First-principles data

HSE06 hybrid DFT run on Cu2Al6O5(BO3)4 (space group Cm) finished: formation energy per atom = -2.63 eV atom⁻¹
r2SCAN meta-GGA run on Ba2CrO5 (space group No. 12) finished: mass density = 4.65 g/cm^3, signed distance to the hull of all other phases (positive above) = 8 meV per atom, atomization energy per atom = 5.32 eV atom⁻¹